Task: estimate the PBE result for orthorhombic Fe3 Ni4 Pd2 Pt3 (Pmm2) (shear strain of +1.12% between the [010] and [100] directions).
Answer: avg. NN distance r_NN 2.575 Å, d_min(Fe–first shell) 2.482 Å and longest Fe–neighbour distance in the first coordination sphere 2.774 Å

Q: What does PBEsol give for CoNi2Pd (P3m1)?
A: The electronic density of states near the Fermi level (within about 0.2 eV) is 1.406 states/eV per atom, the average electron speed at the Fermi level is 2.425 10⁵ m/s, the spin polarisation of the electronic states near the Fermi level is -75.14 %, the largest atomic spin magnetic moment is 1.818 μ_B, the free-carrier plasma energy averaged over all directions is 5.928 eV and the in-plane Drude plasma frequency is 6.208 eV.

Q: What does HSE03 give for a two-dimensional structure of Ga1 In1 S3 (remark: doubtful)?
A: The ionization potential is 7.37 eV.

Task: estimate the LDA result for trigonal Al2 Ga1 (P-3m1) (under biaxial strain of -2.4% in the (0001) plane) (remark: doubtful: the k-mesh, or the interpolation on it, may be too coarse; without LO-TO splitting).
Answer: top zone-centre optical mode 248 cm^-1

Task: estimate the GFN1-xTB (tight binding) result for monoclinic Al1 Ga2 P3 (Cm).
Answer: E − E(Cmc21 order, 44% unlike pairs) -2.127 meV per atom

Task: estimate the HSE06 result for trigonal Ge5 Si6 Sn1 (P3m1) (remark: doubtful: the step to a band edge, which was taken from another method's bands, may not hold here).
Answer: calculated direct gap E_g,dir 0.841 eV

Q: What does PET-OMat-S+D3(BJ) (machine-learned potential) give for rhombohedral ordered Sc0.5In0.5N (R3m)?
A: The lowest ω_opt(Γ) (< 0 if imaginary) is 103.0 cm^-1.

Task: estimate the r²SCAN result for hexagonal C6 Ta1 V4 W1 (P-6) (under biaxial strain of -0.8% in the (0001) plane).
Answer: strain along the (0001) plane normal 0.347 %

Q: What does PBE give for hexagonal Mn12 P7 Sc2 (P-6)?
A: The volume is 12.3 A^3/atom.

Q: What does PBEsol give for tetragonal Pt1 Ru1 (P4/mmm) (under biaxial strain of -1.6% in the (001) plane) (remark: doubtful)?
A: The elastic strain energy is 11.26 meV per atom.

Q: What does PBE give for ScGaSi2O7 (C2)?
A: The volume is 11.2 A^3/atom.

Task: estimate the PBE result for a two-dimensional structure of Mo1 S2.
Answer: calculated direct gap E_g,dir 1.683 eV

Task: estimate the r²SCAN result for TiAl (P-6m2).
Answer: electronic density of states near the Fermi level (within about 0.2 eV) 1.160 states/eV per atom and average electron speed at the Fermi level 3.167 10⁵ m/s

Task: estimate the revPBE result for monoclinic ordered CdS0.5Se0.5 (Cm) (50% unlike-species pairs, Cm ordering) (remark: doubtful: it includes the strain energy of another functional's geometry).
Answer: formation energy per atom -0.62 eV/atom

Task: estimate the PBE+D3(BJ) result for monoclinic Cu1 I1 Te2 (P21/c) (shear strain of +4.5% between the [001] and [010] directions) (remark: doubtful: it relaxed to a cell whose proportions differ from the given one's by over 8%).
Answer: calculated direct gap E_g,dir 0.671 eV
When unstrained Cu1 I1 Te2 (P21/c) is measured, the optical gap is 1.2 eV (single crystal, 298 K, spectral reflectance).

Task: estimate the r2SCAN+rVV10 result for orthorhombic B5 Ga1 N3 P3 (Amm2).
Answer: formation energy per atom -0.15 eV/atom